## the reaction MoO2I2* → MoOI2* + O* on Mo(111)
harmonic transition-state theory on RPBE//rev-vdW-DF2 results
remark: a bond is so stretched that an adsorbate may be little more than its pieces; a lower minimum than the products' lies just after the saddle; it probably has a faster way to split
lg(k_rev/s⁻¹) at 300 °C, site-normalised, unit coverages: 11.2

## Mo(NH3)I* decomposition to Mo(NH2)I* + H* over Mo/N-terminated β-Mo2N(001)
harmonic transition-state theory on optB88-vdW//rev-vdW-DF2 results
remark: the same calculation in rev-vdW-DF2 missed its lab check on barriers; the program warned about an electronic state
lg(k_rev/s⁻¹) at 300 °C, site-normalised, unit coverages: -1.9

## loss of one H atom from adsorbed SiH2F2 to the Ru(0001) surface, leaving SiHF2* and H*
harmonic transition-state theory on RPBE//rev-vdW-DF2 results
remark: it probably has a faster way to split; no saddle was found on the path; a reactant or product has no intact minimum
lg(k_rev/s⁻¹) at 300 °C, site-normalised, unit coverages: -3.2

## the reaction MoO2Br* → MoOBr* + O* on Si-terminated tetragonal MoSi2(112)
harmonic transition-state theory on rev-vdW-DF2 results
remark: this method missed its lab check on barriers
lg(k_rev/s⁻¹) at 300 °C, site-normalised, unit coverages: 3.4